Calculated properties

crystal  space group  case  theory  remark  result
HfO2/SiO2 on strained Si0.75Ge0.25(001) lattice-matched in plane to Si  -  O atom (bonded to 2 Si at 1.61 to 1.65 Å with an angle of 138°; 4.7 Å from the defect's centre; 1.0 Å into the amorphous SiO2 from the Si0.75Ge0.25/SiO2 interface at the channel's upper face) at an O vacancy with added 2 F (charge 0; 0.2 Å into the Si0.75Ge0.25 from the Si0.75Ge0.25/SiO2 interface at the channel's upper face) in a stack  HSE06 ΔSCF  atoms' shifts narrowly missed their lab check; one small model of the interface; the alloy is an ordered stand-in  O 1s core-level shift relative to the same atom in the defect-free structure -0.25 eV
isolated Ni atom adsorbed on the basal plane of single-layer 1T-ZrS2  -  -  PBEsol  the same calculation in r2SCAN+rVV10 missed its lab check on barriers  lowest-barrier direction's hop activation energy 1.187 eV
the reaction Rh(CH2CHCHCH2)(Cp)* → Rh(CH2CHCHCH)(Cp)* + H* on Rh(111) precovered with 1.9 (Cp) per nm²  -  1.57 nm² cell  harmonic transition-state theory on optB88-vdW//rev-vdW-DF2  the same calculation in rev-vdW-DF2 missed its lab check on clean surfaces' barriers; an adsorbate's ring lies on the surface, and has nearly left its metal; an adsorbed state may be short-lived; may be too fast, as any rise to the separated fragments isn't counted  decadic logarithm of the forward rate coefficient in s⁻¹ at 200 °C 6.4; decadic logarithm of the forward rate coefficient in s⁻¹ at 300 °C 7.6; decadic logarithm of the forward rate coefficient in s⁻¹ at 400 °C 8.4
bare rutile TiO2(110)  -  ordered monolayer of the carboxylic acid C5H10O2 (R-COOH → RCOO* + H*, R = butyl, H* on a surface anion), 3.49 molecules per nm², 2 per cell  BEEF-vdW on rev-vdW-DF2 geometries  this kind of calculation missed its lab check; sensitive to the slab's thickness; such changes were mostly too negative; protons moved, so the layer isn't quite the equation's product  ΔWF upon coating (vacuum-level offset, band bending not included) -1.70 eV
interstitial O in amorphous In-Ga-Zn-O with an In:Ga:Zn atomic ratio of 10:1:1  -  site whose q = 0 relaxed structure is a peroxide, In–O distances 2.17 and 2.21 Å to one O and 2.16 and 2.24 Å to its partner, n-type limit with EF at the CBM, ½O2 reservoir  HSE06  a learned potential made the glass; not checked against measurements, and a related check on crystals missed; a single hole may be bound too weakly; one site in one model  formation energy of the defect in the -1 charge state 0.84 eV
alpha-quartz SiO2  P3221  C on O's site next to P on Si's site, net spin 0 μB at charge +3 and 1 μB at charge +2  HISS  one charge is never the lowest (negative U); the pair isn't bound at some charges; an unsure charge correction; such values missed their lab check  vertical emission energy for radiative capture of an electron by the defect in charge state +3 4.04 eV; E_abs for hole photoemission to the valence band from q = +3 (vertical) 4.93 eV
monoclinic HfO2  P21/c  Lu on Hf's site next to Y on Hf's site, charge 0  r2SCAN  such values missed their lab check, which had only other elements  initial-state Hf 4f core-level binding energy shift relative to the pristine crystal for an atom 4.2 Å from the defect center 0.23 eV; Hf 4f BE(defective) − BE(pristine), initial state only, 2-atom mean for the lower-valued of 2 kinds of site at 4.5 Å from the defect centre -0.01 eV; initial-state Hf 4f core-level binding energy shift relative to the pristine crystal for an atom 4.5 Å from the defect center (higher value of 2 inequivalent site types at that distance) 0.19 eV
clean NiSi(010) surface (indexed in Pnma with b as the shortest axis)  -  I atom (bonded to Ti, and to Si of the surface) of intact adsorbed TiI4, coverage = 0.89/nm2  r2SCAN+rVV10  the thin slab distorts; the surface is metastable, as it has a lower form; partly dissociated, with a bond stretched by over 18%; at best metastable, as a reacted form is lower  r(I-Ti) 2.94 Å; I–Si(surf) bond length 2.75 Å; perpendicular height above the outermost heavy atom of the adsorbate-free substrate 2.3 Å